germanium dangling bond with two Si back-bonds and one Ge back-bond near the SiO2/Si0.5Ge0.5(001) interface, Si0.5Ge0.5 relaxed, 0.5 Å into the Si0.5Ge0.5 from interface 2, total charge 0, reaction: Ge• + HCl → Ge-Cl + H | HISS (remark: one path at one site in one model; the released atom ends up bonded, not free; not checked against measurements) | energy of the initial state relative to the neutral dangling bond alone and HCl in the gas 0.75 eV | energy of the final state relative to the neutral dangling bond alone and HCl in the gas 0.13 eV
a Si dangling bond (backed by two Si and one O) near the interface of HfSiO4 on Si(001), 0.6 Å into the Si from interface 2, the lower (001) face of Si against HfSiO4, total charge 0, reaction: Si• + HCl → Si-Cl + H | HSE (remark: one path at one site in one model; the released atom ends up bonded, not free; an end point may not be fully relaxed; not checked against measurements) | energy of the initial state relative to the neutral dangling bond alone and HCl in the gas 0.82 eV
a Si dangling bond (backed by three C) near the interface of SiO2 on the polar faces of 4H-SiC (model 3), 0.6 Å into the 4H-SiC from interface 1, the Si face, (0001), of 4H-SiC against SiO2, total charge 0, reaction: Si• + HCl → Si-Cl + H | r²SCAN (remark: one path at one site in one model; the released atom ends up bonded, not free; not checked against measurements) | energy of the initial state relative to the neutral dangling bond alone and HCl in the gas 0.12 eV | energy of the transition state relative to the neutral dangling bond alone and HCl in the gas 0.64 eV | energy of the final state relative to the neutral dangling bond alone and HCl in the gas -2.29 eV